Formula; Symmetry; Case; Method; Remark; Result
2H-AlN; -; +1.6% strain along [0001], no Poisson relaxation; PBEsol+D3; -; frequency of the lowest Γ-point optical mode (negative values denote imaginary frequencies) 233.6 cm⁻¹
PbTiO₃; Pm-3m; in the PbZrO₃ lattice; DFT-PBEsol; doubtful; reciprocal of the direction-averaged inverse hole effective mass 1.694 m0
CaZn₂P₂; P-3m1; +1% equibiaxial strain in (0001); PBEsol0; -; computed minimum direct band gap 2.223 eV
ordered Sn₀.₂₅Ge₀.₆₂₅Si₀.₁₂₅; R3m; -; DFT-PBEsol; -; D(E) averaged from about 0.2 eV below to about 0.2 eV above EF 0.153 states/eV per atom
Zn3S2Se; P3m1; +2.4% biaxial strain in the (0001) plane; GLLB-SC; -; computed bandgap energy 2.62 eV
In₂Ga₂AlN₅; I-4m2; -; DFT-PBEsol; -; "unit cell dimension a 3.288 Å; lattice constant c 23.48 Å; ρ 6.099 g/cm³; average nearest-neighbour interatomic distance 1.984 Å"
TiZrCrN₃; P3m1; -; AM05; -; "D(E) averaged from about 0.4 eV below to about 0.4 eV above EF 0.378 states/eV per atom; largest local magnetic moment (spin contribution) 2.240 μ_B"
MnPtPdNi; Pmmm; -; PET-OMat-S (machine-learned potential); -; bulk modulus K 155 GPa
VOBr; -; sheet, +4% uniaxial strain along a shortest lattice vector; DFT-PBE; -; lateral strain ε_lat (in-plane) -1.358 %
HfZrTi₂Si₈; Amm2; -1% equibiaxial strain in (001); DFT-r2SCAN; -; volume per atom 15.1 Å3/atom
ordered Cd₀.₅Zn₀.₅Cl₂; -; free-standing 2D crystal; optB88-vdW; without LO-TO splitting; highest phonon wavenumber at q = 0 (without LO–TO splitting) 238 cm⁻¹
Ta2MoIn; Fm-3m; -; DFT-PBEsol; -; "ρ 13.50 g/cm³; average nearest-neighbour interatomic distance 2.839 Å; unit cell dimension a 6.555 Å; average distance from the In site to its 8 nearest neighbors 2.839 Å"